Calculated properties

Task: estimate the M05 result for Cu2TeBr6 (space group R-3, no. 148).
Answer: calculated smallest direct gap 3.659 eV

Q: What does DFT (PBEsol) give for Ti3Co2Ga (space group P4/mmm, no. 123)?
A: The bulk modulus is 161 GPa.

Task: estimate the DFT (PBEsol) result for TaV3Sn4 (space group Amm2).
Answer: longitudinal speed of sound in a polycrystal 4.615 km/s, transverse speed of sound in a polycrystal 2.484 km/s and elastic Debye temperature 306.5 K

Task: estimate the r2SCAN+D3(BJ) result for AgAuBr2Cl2 (space group P-1) (-1.5% biaxial strain in the (001) plane).
Answer: lattice constant a 4.052 Å, lattice constant b 6.595 Å, lattice constant c 12.21 Å, density 5.775 g/cm³, mean distance to the nearest neighbour 2.426 Å and shortest distance from Au to its first shell of neighbours 2.314 Å